DFT results

compound & case & functional & remark & result \\
\hline
hydrolytic cleavage of the silicon–nitrogen bond of the SiCN model compound Si(CH3)2(NH2)-NHSiH3 facilitated by aqueous H3PO4 & 3 further explicit waters, etchant at 1 mol/L, associative path & ωB97M-V/SMD//B3LYP-D4 & this method missed its lab check & Gibbs energy of the reactant complex relative to the separated reactants (25 °C) -17.4 kJ/mol; Gibbs energy of the first transition state relative to the separated reactants (Si-O forms, 25 °C) 17.1 kJ/mol; Gibbs energy of the first intermediate relative to the separated reactants (adduct, 25 °C) 5.5 kJ/mol; Gibbs energy of the second transition state relative to the separated reactants (2 H transfers, 25 °C) 26.6 kJ/mol; Gibbs energy of the second intermediate relative to the separated reactants (adduct, 25 °C) -30.7 kJ/mol; Gibbs energy of the third transition state relative to the separated reactants (Si-N breaks, 25 °C) -20.4 kJ/mol \\
Ge–Ge bond scission in GeH2(GeH3)-GeH3 (Ge cluster model) by aqueous HF2⁻ in the presence of NH4⁺ & 3 further explicit waters, etchant at 1 mol/L, its parts already together, direct path with no adduct & r²SCAN-D4/SMD//B3LYP-D4 & this method missed its lab check; in ωB97M-V/SMD it lies below a neighboring minimum, so is no barrier from that side & Gibbs energy of the third transition state relative to the separated reactants (H transfer, 25 °C) 141.6 kJ/mol \\
amorphous In-Ga-Zn-O (In:Ga:Zn = 1:2:1) & Ga atom (bonded to 4 O at 1.82 to 1.87 Å), defect-free, quenched sample 1 & r²SCAN with semicore states & such values missed their lab check; a learned potential made the glass; the sign means little, as η is near 1 & quadrupole coupling C_Q of ⁷¹Ga 14.8 MHz \\
the gas-phase dissociative electron attachment e⁻ + TeHBr → TeH⁻ + Br & - & B2GP-PLYP-D3(BJ)//ωB97X-D3(BJ) & not checked against measurements & thermochemical threshold energy at 0 K 0.05 eV \\
sinoite (disilicon dinitride oxide) & F–vacancy defect pair (F_O–Va_O), charge -1, atom: N with 3 Si at 1.72 to 1.93 Å, 2.6 Å from the defect & PBEsol ΔSCF on r²SCAN geometries & such values missed their lab check & core-level N 1s binding-energy shift (relative to the perfect crystal) -1.41 eV \\
the gas-phase dissociation AlMe(NHMe) → AlMe + NHMe & - & r²SCAN-D4//ωB97X-D3(BJ) & not checked against measurements & bond dissociation energy at 0 K 2.79 eV \\
bare m-HfO2(-111) surface & one impact of a neutral 50 eV Ar atom, incident along the normal, aimed at a point 0.1 Å from the middle of the widest gap between the top atoms, on a line that passes 0.30 Å from O 2.0 Å below the top and 1.78 Å from Hf 1.5 Å below the top, slab at 0 K & RPBE on r²SCAN geometries & not checked against measurements; one trajectory, not a mean & lasting energy change (of the relaxed slab holding the Ar and whatever left it, at rest, over the untouched slab and the free projectile) 8.54 eV \\
4H-carborundum & P–vacancy defect pair (P_Si–Va_C), 4H polytype, charge +2, spin 1/2, on the quasi-cubic site of C and the quasi-cubic site of Si, about C3v symmetry, nucleus: Si with 4 C at 1.88 to 1.89 Å, 4.43 Å from the atom with the most spin, mean of 3 alike & HSE06 & the isotropic part lacks core polarization & principal ²⁹Si hyperfine value (smallest in size) -5.84 MHz; principal ²⁹Si hyperfine value (middle in size) -6.01 MHz; principal ²⁹Si hyperfine value (largest in size) -6.86 MHz \\